## IrMn$_{2}$O$_{9}$Sr$_{3}$ [P$\bar{3}$m1, trigonal]
HSE06 results
sizes of the largest moments within atomic spheres (Mn): 3.36 μB
sizes of the largest moments within atomic spheres (Ir): 1.05 μB
sizes of the largest moments within atomic spheres (O): 0.15 μB

## MgTe (magnesium telluride) [P6$_{3}$/mmc, hexagonal]
r2SCAN + SOC results
valence spin splitting: 0.00 meV
valence spin splitting coefficient α: 0.00 eV Å
conduction spin splitting: 0.00 meV
conduction spin splitting coefficient α: 0.00 eV Å